Task: estimate the r²SCAN+rVV10//rev-vdW-DF2 result for CO adsorbed on O-precovered Mo(110) with 11.4 O atoms per nm² (slab area 1.75 × 10⁻¹⁴ cm² per cell) (remark: the same calculation in rev-vdW-DF2 missed its lab check on clean surfaces; the layer rearranges into a higher form than its reference, and a lower one may exist; the layer has a lower arrangement that the search missed; the clean surface's cell may differ in width).
Answer: ΔE_ads relative to the clean surface (positive = weaker adsorption) 0.67 eV

Task: estimate the r²SCAN+rVV10 on rescaled rev-vdW-DF2 geometries result for zinc incorporated at one Si lattice site 4.5 Å beneath the IrSi(011) surface (Si-terminated) (lattice constants ordered b < a < c) (remark: the same calculation in rev-vdW-DF2 missed its lab check on pure metals).
Answer: Zn_Si defect formation energy with chemical potentials from solid Zn and solid Si 1.76 eV

Q: What does B2GP-PLYP-D3(BJ)//ωB97X-D3(BJ) give for the gas-phase dissociative electron attachment e⁻ + SnMeBr3 → SnBr3⁻ + CH3 (remark: not checked against measurements)?
A: The thermodynamic threshold energy at 0 K is -1.33 eV.

Task: estimate the PBEsol ΔSCF on r²SCAN+rVV10 geometries result for an N atom (in C9H24HfN3; bonded to 2 C and Hf; accepting an H bond from N) of the adsorbed product of the step N-H* + Hf(NEtMe)4 → N-Hf(NEtMe)3* + HNEtMe on (101)-oriented α-cristobalite SiO2 with 4.9 × 10¹⁴ surface NH2 groups/cm² (adsorbed at an areal density of 0.61/nm²) (remark: not checked against measurements; one of several forms of this termination; the surface is metastable, as it has a lower form; the product may have lower forms).
Answer: nitrogen 1s core-level shift (CLS) from the N site with 2 C and one Hf as nearest neighbours in an isolated Hf(NEtMe)4 molecule -0.73 eV

Task: estimate the r2SCAN result for cerium-doped tetragonal-phase Hf0.5Zr0.5O2 (P42/nmc), doping level 37.5% of cation sites (zero stress, one Ce12Hf10Zr10O64 special quasirandom structure (SQS)) (remark: the same calculation in r2SCAN+rVV10 missed its lab check; the tetragonal cell is distorted, and is tetragonal only on average).
Answer: mean static dielectric constant at fixed strain 35.3, lowest eigenvalue of the clamped static dielectric tensor 26.9, middle eigenvalue of the static dielectric tensor at fixed strain 38.1 and largest principal low-frequency dielectric constant, clamped (fixed strain) 40.9

Task: estimate the HSE06 on r²SCAN geometries result for an O atom (bonded to 2 In and 1 Ga; 2.96 Å from the defect) at an O vacancy holding one H (charge -1; as H on metal; the missing O was bonded to 4 In; nearest metals In at 2.0 Å, In at 2.1 Å, In at 2.2 Å, In at 2.8 Å and Ga at 3.3 Å) in amorphous In-Ga oxide (In:Ga = 1:2) (remark: such values missed their lab check; a learned potential made the glass; metals trap two of the electrons, and in HSE06 such forms are almost never as stable as charge +1).
Answer: ¹⁷O quadrupole coupling constant (C_Q) 4.20 MHz

Task: estimate the HSE06 (partly with r²SCAN force constants) + T-matrix result for Fe on C's site in 3C-SiC [F-43m] (neutral, Fe relaxed off the site, like an interstitial beside a vacancy) (remark: not checked against measurements; from a small supercell, whose images affect the defect strongly).
Answer: resonance frequency for phonon scattering 3.8 THz

Q: What does r²SCAN+rVV10 give for wurtzite-structure AlN containing 4.17 at.% beryllium and 4.17 at.% tin relative to total cations (σ = 0, monodomain, single SQS configuration, Al44Be2Sn2N48) (remark: not checked against measurements)?
A: The elastic constant C11 is 396 GPa, the elastic constant C12 is 137 GPa, the elastic constant C13 is 106 GPa, the elastic constant C33 is 376 GPa and the elastic constant C44 is 118 GPa.

Q: What does PBE0-D3(BJ)//ωB97X-D3(BJ) give for the gas-phase dissociative ionization e⁻ + ZnH(OH) → Zn(OH)⁺ + H + 2 e⁻ (remark: not checked against measurements)?
A: The thermodynamic threshold energy at 0 K is 12.04 eV.

Q: What does transition-state theory on HSE06-D3(BJ)//r²SCAN+rVV10 give for the etch step (*Si)SiF3 + HF(g) → *SiH + SiF4(g) (HF breaking the last Si-Si back bond; once the site has reacted with 2 HF) on slab of Si(110) whose top-layer atoms are each capped with one H (simulation box with 1.25 nm² in-plane area) (remark: r2SCAN+rVV10 missed its lab check on barriers)?
A: The decadic logarithm of the barrier-crossing frequency per vacant site in s⁻¹ from the gas at 1 Torr and 25 °C is -22.6, the decadic logarithm of the barrier-crossing frequency per vacant site in s⁻¹ from the gas at 1 Torr and 250 °C is -11.9, the decadic logarithm of the barrier-crossing frequency per vacant site in s⁻¹ from the gas at 1 Torr and 600 °C is -6.0 and the log10 of the rate constant in s⁻¹ for reaction from the adsorbed state at 25 °C is -16.2.

Task: estimate the LDA on r²SCAN+rVV10 geometries result for a free-standing (010) slab of polar orthorhombic (Pca21) ZrO2 with 6 cation layers (c-axis polarization, 2 H2O added to each side of the slab, in-plane cell area 27 Å²) (remark: not checked against measurements; sensitive to the arrangement of H).
Answer: magnitude of the vacuum-level step across the film 0.00 eV

Task: estimate the RPBE result for substitutional Ag in hcp Co [P63/mmc] (remark: this method missed its lab check).
Answer: Ω_rel 7.2 Å³, rate of change of formation energy with (001) in-plane biaxial tensile strain -130 meV/% and strain coefficient of the formation energy for uniaxial stress along [100], tension positive -37 meV/%

Q: What does r²SCAN+rVV10//rev-vdW-DF2 give for atomic Si adsorbed on Si-terminated MnP-type RhSi(011) (axes b < a < c) (remark: the same calculation in rev-vdW-DF2 missed its lab check)?
A: The ΔEf [SiH4(g)/H2(g) reference] is -0.46 eV.

Task: estimate the r²SCAN+rVV10 with PBEsol's Born charges and ε∞ result for the layered Ruddlesden-Popper perovskite Ca2SnO4 (stress-free, space group Pbca, the ideal Ruddlesden-Popper cell's axes a ≤ b, single domain at 0 K and fixed strain).
Answer: static relative permittivity along the a axis 13.1, b-axis static dielectric constant 13.1 and c-axis static dielectric constant 10.9

Task: estimate the ωB97M-V//ωB97X-D3(BJ) result for the gas-phase dissociative ionization e⁻ + BCl2(NH3) → BCl2 + NH3⁺ + 2 e⁻ (remark: not checked against measurements).
Answer: thermodynamic threshold energy at 0 K 11.19 eV

Q: What does rev-vdW-DF2 with HSE06 band edges give for Hf on the Al site in In3AlAs4 [P-43m] (ordered alloy, elemental reference states for all atomic chemical potentials) (remark: not checked against measurements)?
A: The defect formation energy at mid-gap is 0.42 eV and the favoured charge state with the Fermi energy at the middle of the band gap is 1 e.

Q: What does harmonic transition-state theory on RPBE//rev-vdW-DF2 give for the HCHO(a) → HCO(a) + H(a) step on the C49-TiSi2(021) slab terminated by Si (bulk cell with a < c < b)?
A: The log₁₀(k_−1/s⁻¹), reverse step, per site with θ = 1 for each reacting adsorbate, T = 300 °C is 6.0 and the base-10 logarithm of the reactive sticking coefficient at 300 °C is -4.0.

Q: What does RPBE//r²SCAN+rVV10 give for the reaction Rh(hfac)2* → Rh(hfac)2(g) at the added Rh atom (originally bonded to 3 Rh) on Rh(111) with an adatom (1.55 nm² cell) (remark: not checked against measurements; crowded by its periodic images; its electronic state is in doubt; r2SCAN+rVV10's magnetism here may be an artefact)?
A: The desorption energy of the etching product is -0.40 eV.

Task: estimate the r²SCAN-D4//ωB97X-D3(BJ) result for the gas-phase ion-pair dissociation e⁻ + SbCl2(NCO) → SbCl(NCO)⁺ + Cl⁻ + e⁻ (remark: not checked against measurements).
Answer: thermodynamic threshold energy at 0 K 7.97 eV

Q: What does PBEsol on r²SCAN geometries give for interstitial Ru in NbC [Fm-3m] (remark: not checked against measurements; the ideal crystal is unstable in this method)?
A: The dissolution energy of Ru, referenced to bulk Ru is 7.98 eV.

Q: What does PBEsol (partly with r²SCAN force constants) + T-matrix and Boltzmann transport give for B on the O site in periclase (MgO) (1E20 defects/cm3 of charge +3, B shifted off its lattice site (interstitial-like, adjacent vacancy), phonon scattering by carriers not included) (remark: the same calculation in r2SCAN missed its lab check on dopants that give free carriers; the defect's scattering is probably a little low)?
A: The phonon thermal conductivity at 200 K is 47.7 W/m·K, the phonon thermal conductivity at 400 K is 27.2 W/m·K and the phonon thermal conductivity at 600 K is 18.9 W/m·K.

Task: estimate the r²SCAN+rVV10 result for wurtzite-structure GaN containing 16.7 at.% magnesium and 8.33 at.% niobium relative to total cations (zero stress, one Ga36Mg8Nb4N48 special quasirandom structure (SQS)) (remark: not checked against measurements).
Answer: kt2 (electromechanical coupling) 3.5 %

Q: What does optB88-vdW//rev-vdW-DF2 give for SiH2F(a) → SiHF(a) + H(a) on CoSi(100)-Co/Si (remark: the same calculation in rev-vdW-DF2 missed its lab check)?
A: The Ea from the adsorbed reactant is 0.33 eV.

Task: estimate the HSE06 (partly with r²SCAN force constants) + T-matrix and Boltzmann transport result for As on the Ga site in corundum-type Ga2O3 (q = +2, without phonon-carrier scattering, orientational average) (remark: the same calculation in r2SCAN missed its lab check on dopants that give free carriers; the defect's scattering is probably a little low).
Answer: κL at 300 K with 1 × 10¹⁷ defects/cm³ 14.7 W/m·K, lattice thermal conductivity κL (300 K, 1e18 defects/cm³) 14.7 W/m·K, lattice thermal conductivity at 300 K for a defect concentration of 1 × 10¹⁹ cm⁻³ 14.6 W/m·K, 300 K lattice thermal conductivity at a defect density of 1E20 cm-3 13.8 W/m·K and κph (T = 300 K, n_def = 1 × 10²¹ cm⁻³) 10.2 W/m·K

Q: What does r²SCAN+rVV10//rev-vdW-DF2 give for the (100) surface of Mo5Si3 [I4/mcm] (outer planes as cut: Mo2/Si2/Mo2/Mo2 at depths of 0.0/0.9/1.4/1.9 Å, axes: 9.7 × 9.7 × 4.9 Å) (remark: not checked against measurements)?
A: The work function Φ is 4.02 eV.

Q: What does PBE0-D3(BJ)//ωB97X-D3(BJ) give for the gas-phase reaction Hf(CH3O)(MeCp)2(CH3) + HOSiH2OSiH2OH → Hf(OSiH2OSiH2OH)(MeCp)2(CH3) + CH3OH (second reactant: a molecular model of a pair of neighbouring silanols; surface modeled: silica) (remark: not checked against measurements; a proton relay through the neighboring OH wasn't searched, and can be far lower)?
A: The enthalpy barrier at 298 K with respect to the free reactants on the singlet potential energy surface is -30.2 kJ mol⁻¹.

Task: estimate the r2SCAN result for N at an interstitial site in baddeleyite-type HfO2 (charge -1, at a 3-fold site of O, C1 symmetry, atom: the defect's N, with 1 O and 3 Hf as neighbours) (remark: the structure may be metastable in r2SCAN).
Answer: on-site IFC along the stiffest principal axis (rest of the lattice fixed) 24.9 eV/Å², on-site force constant along the intermediate principal axis (all other atoms fixed) 22.5 eV/Å² and on-site force constant along the softest direction (all other atoms fixed) 13.2 eV/Å²

Task: estimate the rev-vdW-DF2 on r²SCAN+rVV10 geometries result for one H2 molecule in BPSG with an atomic ratio B:P:Si = 3:2:14 (modeled as Si28B6P4O75) (remark: not checked against measurements; the glass is a bond-switching model).
Answer: median lowest-site insertion energy E_ins (5 cells, free-gas reference, negative = bound) -0.14 eV

Q: What does HSE06 on r²SCAN geometries give for an O atom (bonded to 1 In, 1 Ga and 1 Zn; 3.29 Å from the defect) at an O vacancy holding one H (charge -1; as H on metal; the missing O was bonded to 2 In and 1 Ga; nearest metals In at 1.4 Å, In at 1.8 Å, Ga at 2.3 Å, Zn at 3.4 Å and Zn at 3.4 Å) in non-crystalline In–Ga–Zn oxide with [In]:[Ga]:[Zn] = 1:3:2 (remark: such values missed their lab check; a learned potential made the glass; metals trap two of the electrons, and in HSE06 such forms are almost never as stable as charge +1)?
A: The ¹⁷O quadrupole coupling constant (C_Q) is 4.65 MHz.

Q: What does HSE06 + Boltzmann transport with a constant mean free path give for Sr2Nb5O9 [P4/mmm] (after r2SCAN structural relaxation) (remark: not checked against measurements)?
A: The orbital MR (B ⊥ I, Bλ = 100 T nm, three-axis average) is 0.63 %, the orbital MR (B ⊥ I, Bλ = 1000 T nm, three-axis average) is 50 %, the ordinary (orbital) longitudinal magnetoresistance averaged over three axes at a field–mean-free-path product of 100 T nm is 0.004 % and the ordinary (orbital) longitudinal magnetoresistance averaged over three axes at a field–mean-free-path product of 1000 T nm is 0.090 %.

Q: What does harmonic transition-state theory on optB88-vdW//rev-vdW-DF2 give for HCHO(ads) → CH2(ads) + O(ads) on the Ir(211) surface (remark: the same calculation in rev-vdW-DF2 missed its lab check on barriers)?
A: The lg(k_fwd/s⁻¹) at 200 °C is 3.9, the lg(k_fwd/s⁻¹) at 300 °C is 5.5, the lg(k_fwd/s⁻¹) at 400 °C is 6.7, the log₁₀(k_−1/s⁻¹), reverse step, per site with θ = 1 for each reacting adsorbate, T = 300 °C is -0.9 and the base-10 logarithm of the reactive sticking coefficient at 300 °C is 0.0.

Q: What does HSE06 give for a-HfO2/a-InGa3Zn2O8 interface with a nearby oxygen vacancy (site in the amorphous InGa3Zn2O8 film, 4.0 Å off interface 2, bonds to 1 gallium and 3 indium) (remark: one site in one model)?
A: The net magnetic moment (spin only) in charge state 0 is 0.00 μ_B and the shortest distance between In atoms on opposite sides of the vacancy, charge state 0 is 3.04 Å.